At the r²SCAN+rVV10 level, a surface Ru atom (bonded to 9 Ru, and to Cl of the adsorbate; 1.2 Å below the adsorbate-free surface's top heavy atom; one of 2 alike) beside intact adsorbed HfCp2Cl2 on O(2×2)/Ru(0001) surface with hcp-site O at 1/4 ML coverage (adsorbate coverage of 0.99 per nm²) shows a shortest bond length Ru-Ru of 2.58 Å, a longest bond length Ru-Ru of 2.74 Å and a bond length Ru-Cl (to the adsorbate) of 2.48 Å.